DFT results

crystal, symmetry, functional, magnetization M [μB per atom]
Sr2SnI6, "P-3m1, No. 164", r²SCAN+rVV10, 0.00